Calculated properties

| Formula | Case | Theory | Remark | Result |
|---|---|---|---|---|
| vanadium- and nitrogen-doped HfO2 in the nonpolar Pbcn o-phase (6.25% of cation sites and 3.12% of anion sites, respectively) | zero pressure, one Hf30V2O62N2 SQS | HSE06 on r2SCAN+rVV10 geometries | not checked against measurements | calculated band gap (counting any defect levels) 3.96 eV |
| a parallel bilayer of PtS2 in AbC AbC stacking | sites lettered from the bottom, anions in capitals | HSE06 on r2SCAN+rVV10 geometries | not checked against measurements | calculated band gap 1.80 eV |
| tetragonal P42/nmc Hf0.5Zr0.5O2 with La substituting 12.5% of the cation sites and charge-compensating vacancies on 3.12% of the O sites | +2% biaxial strain relative to the polar phase's (001) plane, lowest-energy orientation for this phase, one Hf14Zr14La4O62 SQS cell | PBEsol | not checked against measurements; the tetragonal cell is distorted, and is tetragonal only on average | calculated band gap (counting any defect levels) 3.68 eV |
| polar orthorhombic (Pca21) Hf0.5Zr0.5O2 with Mg on 3.12% of the cation sites and compensating vacancies on 1.56% of the O sites | (001) film at +2% biaxial strain, one quasi-random Zr16Hf15MgO63 cell, uniform polarization reversal through the tetragonal structure | HSE06 on r2SCAN+rVV10 geometries | the tetragonal structure is no minimum here, so the path may pass by others | calculated band gap (at the transition state) 5.54 eV |
| boron-doped wurtzite Ga0.75Sc0.25N (12.5% of cation sites) | zero external stress, single Ga30Sc12B6N48 SQS cell, concerted ferroelectric switching via layered hexagonal geometry | HSE06 on r2SCAN+rVV10 geometries | - | calculated band gap (at the transition state) 2.88 eV |
| wurtzite AlN doped with 25% Sc on the cation sites, with the dopants aligned in continuous columns along the c axis | mechanically free, Al36Sc12N48 cell, lowest of the unconstrained pathways found for reversing the polarization of 48 formula units | HSE06 on r2SCAN+rVV10 geometries | - | calculated band gap (at the transition state) 3.97 eV |
| wurtzite GaN with In on 4.17% of the cation sites | stress-free, one quasi-random Ga46In2N48 cell, uniform polarization reversal through the layered hexagonal structure | HSE06 on r2SCAN+rVV10 geometries | - | calculated band gap (at the transition state) 2.63 eV |
| hexagonal layered GaN with the atomic layers fixed flat | wz (0001) in-plane lattice, ε_∥ = -2% | r2SCAN+rVV10 | the same calculation in HSE06 missed its lab check | calculated band gap 2.89 eV |
| (11-20) 180° domain wall in wurtzite ZnSe | armchair inversion domain wall, biaxial strain of +3% normal to the polar axis | r2SCAN+rVV10 | not checked against measurements; small changes of the gap are unreliable | calculated band gap (of a single domain, on the supercell's k-mesh) 1.72 eV; calculated band gap (with the walls, on the supercell's k-mesh) 1.71 eV; valence band edge relative to a single domain's 0.03 eV; conduction band edge relative to a single domain's 0.02 eV |
| wurtzite AlN alloyed with Be and Sn at 25% and 25% of the cation sites, respectively | zero pressure, one Al24Be12Sn12N48 SQS | r2SCAN+rVV10 | the same calculation in HSE06 missed its lab check | calculated band gap (counting any defect levels) 2.06 eV |
| rutile phase of TiO2 | epitaxial (101) film fully strained on IrO2, P21/c phase | LDA | not checked against measurements | calculated band gap 1.87 eV |
| tetragonal (P42/nmc) Hf0.5Zr0.5O2 with In on 18.8% of the cation sites and compensating vacancies on 4.69% of the O sites | stress-free, one quasi-random Hf13Zr13In6O61 cell | HSE06 | not checked against measurements; the tetragonal cell is distorted, and is tetragonal only on average; nearer to cubic than to tetragonal | calculated band gap (counting any defect levels) 4.73 eV |
| magnesium-doped HfO2 in the polar Pca2_1 phase, Mg on 3.12% of cation sites with compensating V_O on 1.56% of O sites | uniform switching with polar-spacer interchange, (111) film, ε_biax = +1%, one quasirandom Hf31MgO63 cell | HSE06 on r2SCAN+rVV10 geometries | another path to the same state is lower | calculated band gap (at the transition state) 5.65 eV |
| carbon-doped tetragonal-phase ZrO2 (P42/nmc), doping level 3.12% of cation sites | zero pressure, one Zr31CO64 SQS | r2SCAN | not checked against measurements | calculated band gap (counting any defect levels) 4.48 eV |
| anatase TiO2 co-doped with 1 La and 1 V on Ti sites per 8 formula units | lowest-energy arrangement identified, zero stress, space group Cm (No. 8) | DD-PBE0 on r2SCAN+rVV10 geometries | not checked against measurements; functionals give different space groups | calculated band gap 3.48 eV |
| rutile TiO2 with 1 Ge for Ti in 8 formula units | (110) film at -2% biaxial strain, space group C2/m | DD-PBE0 on r2SCAN+rVV10 geometries | not checked against measurements; for one orientation of the dopants | calculated band gap 3.28 eV |
| antipolar orthorhombic Pbca ZrO2 | in-plane lattice fixed to the polar phase's (111) plane at 0% biaxial strain, most stable orientation of this phase | HSE06 on r2SCAN+rVV10 geometries | not checked against measurements | calculated band gap 5.47 eV |
| oxygen-deficient antipolar Pbca ZrO2 with cation fractions of 6.25% Al and 6.25% Gd compensated by vacancies at 3.12% of the oxygen positions | zero pressure, one Zr28Al2Gd2O62 SQS | HSE06 on r2SCAN+rVV10 geometries | not checked against measurements; 4f levels left out | calculated band gap (counting any defect levels) 5.34 eV |
| m-phase ZrO2 (P21/c) containing gadolinium at 3.12% and niobium at 3.12% of all cations | zero pressure, one Zr30GdNbO64 SQS | HSE06 on r2SCAN+rVV10 geometries | not checked against measurements; 4f levels left out | calculated band gap (counting any defect levels) 4.60 eV |
| tetragonal (P42/nmc) HfO2 with uncompensated vacancies on 4.69% of the O sites | stress-free, Hf32O61 cell | HSE06 on r2SCAN+rVV10 geometries | not checked against measurements | calculated band gap (counting any defect levels) 2.03 eV |
| B3 (zinc blende) Al0.67Sc0.33N substitutionally doped with 4.17 cation% Mg and 4.17 anion% O | zero pressure, one Al30Sc16Mg2N46O2 SQS | PBEsol | the same calculation in HSE06 missed its lab check | calculated band gap (counting any defect levels) 2.67 eV |
| polar orthorhombic (Pca21) Hf0.5Zr0.5O2 with Sn on 12.5% of the cation sites | stress-free, one quasi-random Hf14Zr14Sn4O64 cell, lowest unconstrained path found for polarization reversal in 32 formula units | HSE06 on r2SCAN+rVV10 geometries | the saddle is unconfirmed | calculated band gap (at the transition state) 5.84 eV |
| rutile-type TiO2 with 2 substitutional Al on the Ti sublattice and 1 vacancy on the O sublattice per 16-formula-unit cell | most energetically favorable configuration examined, (101) film epitaxially constrained to the RuO2 lattice, symmetry P1 | DD-PBE0 on r2SCAN+rVV10 geometries | not checked against measurements; the rutile cell can't hold a distortion that may lower it; for one orientation of the dopants | calculated band gap 3.34 eV |
| (10-10) 180° domain wall in wurtzite CdS | IDB* (zigzag) inversion domain wall, biaxial strain +3% normal to the polar axis | r2SCAN+rVV10 | not checked against measurements; small changes of the gap are unreliable | calculated band gap (of a single domain, on the supercell's k-mesh) 1.51 eV; calculated band gap (with the walls, on the supercell's k-mesh) 1.51 eV; valence band edge relative to a single domain's 0.01 eV; conduction band edge relative to a single domain's 0.01 eV |
| layered hexagonal (held flat) AlN with Mg on 33.3% of the cation sites and Ta on 16.7% of the cation sites | stress-free, one quasi-random Al24Mg16Ta8N48 cell | LDA | the same calculation in HSE06 missed its lab check | calculated band gap (counting any defect levels) 1.23 eV |
| La,Nb-codoped polar orthorhombic ZrO2 (Pca2₁) with 6.25% La and 6.25% Nb on the cation sites | zero pressure, one Zr28La2Nb2O64 SQS | r2SCAN | not checked against measurements | calculated band gap (counting any defect levels) 3.56 eV |
| monoclinic (P21/c) ZrO2 with La on 3.12% of the cation sites and Ta on 3.12% of the cation sites | stress-free, one quasi-random Zr30LaTaO64 cell | HSE06 on r2SCAN+rVV10 geometries | not checked against measurements | calculated band gap (counting any defect levels) 5.15 eV |
| wurtzite Al0.75Sc0.25N with Zr on 6.25% of the cation sites and compensating vacancies on 2.08% of the cation sites | (0001) film at +1% biaxial strain, one quasi-random Al32Sc12Zr3N48 cell | HSE06 on r2SCAN+rVV10 geometries | this method missed its lab check | calculated band gap (counting any defect levels) 3.57 eV |
| AlN in the wurtzite structure | (0001) layer under equibiaxial strain of +3%, domain-wall-free polarity inversion through the h-BN-like layered structure | HSE06 on r2SCAN+rVV10 geometries | - | calculated band gap (at the transition state) 4.88 eV |
| AbA/CaC/AcA/CaC/AbA-stacked 5-layer WSe2 | bottom-up stacking notation, uppercase anions | r2SCAN+rVV10 | not checked against measurements | calculated band gap 1.23 eV |
| rocksalt-structured GaN with substitutional Lu at a cation fraction of 25% | zero pressure, one Ga36Lu12N48 SQS | r2SCAN | the same calculation in HSE06 missed its lab check | calculated band gap (counting any defect levels) 1.89 eV |
| Nb/N co-doped SrHfO3 perovskite (1 Nb replacing Hf and 1 N replacing O per 8 f.u.) | lowest-energy configuration found, zero stress, space group P1 | HSE06 on r2SCAN+rVV10 geometries | not checked against measurements | calculated band gap 4.36 eV |